First-principles data

Crystal; Symmetry; System; Method; Result
ZnCdS2; P3m1; -1.2% biaxial strain in the (10-10) plane; r²SCAN; "reciprocal of the direction-averaged inverse hole effective mass 0.582 m₀; total energy per atom referenced to zero strain 2.510 meV per atom; ⟨σ_∥⟩ (tension positive) -1.323 GPa"
PtTiS4; P2/m; at 3 GPa; PBE+D3(BJ); V/N 17.1 Å^3/atom